We ran optB88-vdW on rev-vdW-DF2 geometries on an ordered monolayer of the carboxylic acid C12H24O3 (R-COOH → RCOO* + H*, R = 11-hydroxyundecyl, H* on a surface anion) on clean α-Al2O3(0001) surface (molecules packed at 2.56 per nm², 1 to a cell) (remark: not checked against measurements) and found that its reaction energy per molecule (from the uncoated surface and the gas, negative if favourable) is -3.60 eV.
We ran DD-PBE0 on HSE06 geometries on As on Si's site next to interstitial C in diamond cubic Si (space group Fd-3m) (charge 0, spin 1/2, about Cs symmetry, nucleus: Si with 4 Si at 2.35 to 2.36 Å, 3.32 Å from the atom with the most spin, mean of 2 alike) (remark: sensitive to the k-mesh; the isotropic part lacks core polarization) and found that its isotropic ²⁹Si hyperfine coupling a is -30.1 MHz and its axial ²⁹Si hyperfine coupling b (A∥ = a + 2b) is -4.40 MHz.
When the reaction aniline → NHPh* + H* (by N-H scission, opening one of the surface's Si-O bonds) on a-SiO2 in the dried state (surface concentration of free OH: 1.4/nm²) with Si sites that are strained and exposed (1.45 nm² surface unit cell) is calculated with rev-vdW-DF2//r2SCAN+rVV10 (remark: r2SCAN+rVV10 missed its lab check on barriers; one patch of a glass that a learned potential made; the slab has a lower form), the activation barrier (from the adsorbed state) is 0.60 eV and the transition-state energy (relative to the separated reactants) is -1.04 eV.
We ran HSE06 on r2SCAN+rVV10 geometries on Sr-doped m-HfO2 (P21/c), 3.12 cat% Sr, with 1.56% compensating O vacancies (polar-phase (001) in-plane lattice, ε∥ = +1%, this phase in its lowest-energy epitaxial orientation, single quasirandom Hf31SrO63 supercell) (remark: not checked against measurements) and found that its computed band gap (counting any defect levels) is 5.46 eV.
When a vacancy of O in InGaZnO4 (space group P2/m) (Ga and Zn ordered in rows, charge 0, on the O site with 2 Ga at 1.88 to 2.15 Å and 2 Zn at 1.97 Å) is calculated with r2SCAN (remark: such values missed their lab check), the initial-state O 1s binding-energy shift from the perfect crystal (one atom 2.5 Å from the defect's centre) is 0.23 eV, the initial-state O 1s binding-energy shift from the perfect crystal (mean over 2 atoms 2.6 Å from the defect's centre) is 0.37 eV, the initial-state O 1s binding-energy shift from the perfect crystal (one atom 2.9 Å from the defect's centre) is -0.10 eV, the initial-state O 1s binding-energy shift from the perfect crystal (mean over 2 atoms 3.0 Å from the defect's centre) is -0.04 eV, the initial-state O 1s binding-energy shift from the perfect crystal (mean over 2 atoms 3.1 Å from the defect's centre) is -0.13 eV and the initial-state O 1s binding-energy shift from the perfect crystal (mean over 2 atoms 3.2 Å from the defect's centre) is -0.01 eV.
We ran DD-r2SCAN on an Os(Hf) center in monoclinic hafnium(IV) oxide (space group P2_1/c, #14) (net magnetization 1 μB (q = -3), 0 μB (q = -4), metastable geometry for q = -3) (remark: one charge is never the lowest (negative U); such values missed their lab check) and found that its vertical emission energy if radiative (electron capture at charge -3) is 0.77 eV and its vertical photoionization energy (electron release from charge -4) is 2.72 eV.
When a Cl(i) center in elemental ruthenium (space group P6_3/mmc, #194) (lowest-energy site, Cl coordinated by 6 Ru) is calculated with r2SCAN, the Bader charge of Cl is -0.62 e and the Bader volume of Cl is 10.4 Å³.
We ran CCSD(T)//PBE0-D3(BJ) on the gas-phase reaction Ti(NHMe)4 → TiH(NHMe)3 + HN=CH2 (remark: not checked against measurements) and found that its reaction enthalpy at 298 K is 201.4 kJ/mol.
We ran LAK on r2SCAN geometries on an In atom (bonded to 5 O at 2.06 to 2.27 Å) in amorphous mixed oxide of indium, gallium and zinc in the atomic proportions 3:1:1 (pristine structure from quench run 3) (remark: such values missed their lab check, which had only other elements; a learned potential made the glass; the sign means little, as η is near 1) and found that its quadrupole coupling C_Q of ¹¹⁵In is -239 MHz.
When the gas-phase dissociative ionization e⁻ + Cu(NEt2) → Cu + NEt2⁺ (rearranged) + 2 e⁻ is calculated with B2GP-PLYP-D3(BJ)//ωB97X-D3(BJ) (remark: not checked against measurements), the thermochemical threshold energy at 0 K is 7.09 eV.
We ran HSE06 on r2SCAN+rVV10 geometries on polar orthorhombic (Pca21) ZrO2 with Ti on 6.25% of the cation sites (ε = -1% (biaxial), (001) film, Zr30Ti2O64 SQS supercell, uniform P reversal, spacer and polar layers trading places) and found that its computed band gap (at the transition state) is 4.83 eV.
We ran r2SCAN-D4//ωB97X-D3(BJ) on the gas-phase ion-pair formation e⁻ + SnMe2F → SnMeF⁺ + CH3⁻ + e⁻ (remark: not checked against measurements) and found that its thermochemical threshold energy at 0 K is 9.90 eV.
When a gain peak (mostly the bend of OH bonded to Ge) in the infrared difference spectrum (after less before, reacting groups only, field normal to the surface, 20 cm-1 line width) of the step O-H* + Hf(NEtMe)4 → O-Hf(NEtMe)3* + HNEtMe on OH/H-terminated Ge(100)-(2×1) (one of each per dimer, all OH on the same side of the dimer row) (1.3 nm² supercell) is calculated with r2SCAN+rVV10 (remark: not checked against measurements; this method's intensities are noisy on Si and Ge, and weak ones by twofold or more; the product may have lower forms), the infrared intensity gained (per cell, as that of one line of the same height) is 18 km/mol.
When a neutral Pb atom on Si's site in H-covered Si(001)-2×1 (2.36 nm² cell) is calculated with rev-vdW-DF2//r2SCAN+rVV10 (remark: r2SCAN+rVV10 missed its lab check), the segregation energy from the ninth atomic layer to the sixth atomic layer (negative if favourable) is -0.02 eV.
When monoclinic HfO2 in P21/c symmetry with an Ce fraction of 6.25% on the cation sites, dopants occupying neighbouring cation planes in turn, the planes normal to c of the polar phase (Hf30Ce2O64 cell at its equilibrium lattice parameters) is calculated with r2SCAN+rVV10, the density is 9.941 g/cm³ and the effective polar phonon frequency is 338 cm-1.
We ran RPBE on the coincidence interface of Cu(111) with O-terminated α-Al2O3(0001) (lattices matched 13:4 by surface cells, in-plane rotation 13.9°, Al2O3 lattice strained to fit by -4.2% and -4.2%) (remark: the same calculation in r2SCAN missed its lab check; an idealized interface; the partner is strained, as a thick film wouldn't be; the bare oxygen-rich face may have a lower form; its electronic or magnetic state is unsure) and found that its work of adhesion is 3.37 J/m².
We ran r2SCAN on Ni at the coincidence interface of Cu(111) with Si-terminated 3C-SiC(111) (substituting on the most open Cu site, one solute atom per 0.72 nm², matched at 13:9 surface cells, rotated by 13.9°, SiC strained by -1.4% and -1.4%) (remark: not checked against measurements; an idealized interface, with no sites tried inside the SiC) and found that its segregation energy from a substitutional site in bulk Cu (negative if bound) is -0.06 eV.
When the gas-phase dissociative ionization e⁻ + IrCp(C4H6) → Ir(C4H6) + Cp⁺ + 2 e⁻ (ligand: butadiene) is calculated with ωB97M-V//ωB97X-D3(BJ) (remark: not checked against measurements), the thermochemical threshold energy at 0 K is 13.86 eV.
When Si substituting for Al at the coincidence interface of RuAl(110) with Si-terminated 3C-SiC(111) (A = 1.64 nm² per solute, coincidence lattice of 13:20 surface meshes, azimuthal rotation 16.1°, SiC strained by 0.8% and -1.3%) is calculated with r2SCAN (remark: not checked against measurements; an idealized interface, with no sites tried inside the SiC; the host has moments that may be an artifact), the free-surface segregation energy from a substitutional site in bulk RuAl (negative if bound) (solute on the RuAl fracture surface) is -0.11 eV.
We ran DD-PBE0 on HSE06 geometries on the F(O)-V(O) complex in monoclinic zirconium(IV) oxide (charge 0, spin 1/2, on the O site with 4 Zr at a mean 2.21 Å and the O site with 3 Zr at a mean 2.09 Å, about C1 symmetry, nucleus: Zr with 6 O at 2.04 to 2.31 Å, 3.33 Å from the atom with the most spin) (remark: hardly checked against measurements for such a metal; the orbital term is left out, and may be large; the isotropic part lacks core polarization) and found that its axial ⁹¹Zr hyperfine coupling b (A∥ = a + 2b) is 3.00 MHz.
We ran transition-state theory on optB88-vdW//r2SCAN+rVV10 on the reaction SiMe3(NMe2) → C5H14NSi* + H* (by C-H scission; SiMe3(NMe2) = (dimethylamino)trimethylsilane) on bare Mo(110) slab (lateral cell area 1.12 nm², under 10 Pa of gas) (remark: r2SCAN+rVV10 missed its lab check on sticking probabilities) and found that its Arrhenius activation energy of the reaction from the adsorbed state (250 °C) is 0.36 eV, its log10 of the rate constant of the reaction from the adsorbed state in s⁻¹ (250 °C) is 8.5, its log10 of the reverse rate constant in s⁻¹ (250 °C) is 1.1 and its log10 of the reaction probability per collision (250 °C) is -0.1.
When the gas-phase dissociative ionization e⁻ + FCN → CN + F⁺ + 2 e⁻ (parent molecule: cyanogen fluoride) is calculated with PBE0-D3(BJ)//ωB97X-D3(BJ), the thermochemical threshold energy at 0 K is 22.84 eV.
When CF2 adsorbed on bare Cu2O(111) (coverage 0.81 per nm², reacted: split into CF (on Cu and O) and F (on Cu), 1 C-F bond opened) is calculated with RPBE-D3//r2SCAN+rVV10 (remark: not checked against measurements; other products may be lower), the reactive adsorption energy from the gas (negative if exothermic) is -2.62 eV.
When the reaction NHF(g) + e⁻ → NF⁺(g) + H(g) + 2e⁻ is calculated with r2SCAN-D4//ωB97X-D3(BJ) (remark: not checked against measurements), the thermochemical threshold energy at 0 K is 15.52 eV.
We ran ωB97M-V//ωB97X-D3(BJ) on dissociative electron ionisation of an isolated AsOCl2 molecule giving neutral AsCl2, O⁺ and 2 outgoing electrons (remark: not checked against measurements) and found that its thermochemical threshold energy at 0 K is 16.98 eV.
When the (010) surface of TiSi2 (space group Fddd) (outer planes as cut: Ti/Si/Si/Ti at depths of 0.0/0.7/1.4/2.1 Å, axes: 4.8 × 8.3 × 8.5 Å) is calculated with r2SCAN+rVV10//rev-vdW-DF2 (remark: not checked against measurements), the surface energy (at mid-range chemical potentials) is 2.79 J/m².
We ran r2SCAN+rVV10 on ZrO2 in the tetragonal P42/nmc phase with 3.12% silicon substitution on the cation sublattice (cell and ions relaxed to zero stress, single Zr31SiO64 SQS cell) and found that its volume per cation site is 33.41 Å³.
When gaseous RhBr3⁺ (quartet, cation of: rhodium tribromide) is calculated with ωB97X-D3(BJ) (remark: a ground state's spin is unsure; the ion may have a lower form), the harmonic wavenumber (mode 1 of 6 in ascending order) is 64 cm-1, the harmonic wavenumber (mode 2 of 6 in ascending order) is 68 cm-1, the harmonic wavenumber (mode 3 of 6 in ascending order) is 79 cm-1, the harmonic wavenumber (mode 4 of 6 in ascending order) is 268 cm-1, the harmonic wavenumber (mode 5 of 6 in ascending order) is 347 cm-1 and the harmonic wavenumber (mode 6 of 6 in ascending order) is 380 cm-1.
We ran transition-state theory with Eckart tunneling on r2SCAN-D4//ωB97X-D3(BJ) on the gas-phase ligand exchange Si(OCH3)4 + Si2H6 → SiH(OCH3)3 + CH3OSiH2SiH3 (remark: not checked against measurements) and found that its log10 of the rate constant in cm³ molecule⁻¹ s⁻¹ (100 °C, high-pressure limit) is -30.6, its log10 of the rate constant in cm³ molecule⁻¹ s⁻¹ (200 °C, high-pressure limit) is -27.4, its log10 of the rate constant in cm³ molecule⁻¹ s⁻¹ (300 °C, high-pressure limit) is -25.2 and its log10 of the rate constant in cm³ molecule⁻¹ s⁻¹ (400 °C, high-pressure limit) is -23.7.
We ran DD-RSH-CAM on a Sb(Si) center in β-trisilicon tetranitride (remark: a charge may not be stable; this method missed its lab check) and found that its transition level above valence band (-1/-2) is 5.81 eV, its transition level below conduction band (-1/-2) is 1.08 eV, its transition level above valence band (-2/-3) is 5.83 eV and its transition level below conduction band (-2/-3) is 1.05 eV.
When the gas-phase dissociation YCl3⁺ → YCl2 + Cl⁺ is calculated with ωB97M-V//ωB97X-D3(BJ) (remark: not checked against measurements), the dissociation energy at 0 K is 7.73 eV.
When a C atom (in C6H6N; bonded to H and 2 C; one of 4 alike) of the adsorbed product of the step aniline → NHPh* + H* (aniline dissociates at a bond to H) on Cu(111) (clean surface) (areal coverage of 1.14 per square nanometer) is calculated with RPBE ΔSCF on r2SCAN+rVV10 geometries (remark: not checked against measurements; the product may have lower forms), the core-level C 1s binding-energy shift (relative to C bonded to H and 2 C in gaseous aniline, 1.39 and 1.40 Å from its heavy neighbours, after adding the adsorbate-free surface's work function) is -1.02 eV.